Calculated properties

Calculations on LaCoIr (Imma) (at 10 GPa) with DFT-PBEsol yield a calculated band-gap energy of 0.0 eV.
Calculations on Sc2VAsO8 (I-4) (+1% uniaxial strain along [001]) with DFT-HSE06 (remark: doubtful) yield a reciprocal of the direction-averaged inverse hole effective mass of 2.495 m_e.
With DFT-PBEsol, we obtain for Fe4Pd3Rh (P4/mmm) a density of states N(E) averaged over approximately EF ± 0.2 eV of 0.909 states/eV per atom, a spin polarisation near the Fermi level of -22.73 % and a highest spin moment of any atom of 2.952 Bohr magnetons.
With EAM (force field), we obtain for Co2Ni5Pt5 (C2/m) a bulk modulus B0 of 208 GPa.
Calculations on Bi5InSr2 (I4/mmm) with PET-OMat-S (machine-learned potential) yield a VRH shear modulus G of 10.75 GPa, a Young's modulus E in the Hill approximation of 29.53 GPa, a single-crystal elastic constant C11 of 51.27 GPa, a single-crystal elastic constant C12 of 34.58 GPa, a single-crystal elastic constant C13 of 32.71 GPa and a single-crystal elastic constant C33 of 48.51 GPa.
Calculations on CO2 (P42/mnm) with DFT-PBEsol (remark: doubtful: it includes the strain energy of another functional's geometry) yield a ΔEf of -1.3 eV atom⁻¹.
Calculations on Mg4SnSe5 (R-3m) (+1.12% shear strain between [0001] and [11-20]) with DFT-PBEsol (remark: doubtful) yield an effective mass of electrons of 0.27 m_e.
With DFT-r2SCAN, we obtain for Au2LaZn2 (I4/mmm) a density of states N(E) averaged over approximately EF ± 0.2 eV of 0.553 states/eV per atom.